Calculations on Mg7MnAs4 [P-42m] (pressure: 1 GPa) with PBE yield a density of states N(E) averaged over approximately E_F ± 0.4 eV of 0.496 states/eV per atom, a spin polarization near the Fermi level of -28.35 % and a largest on-site spin moment of 3.300 μB.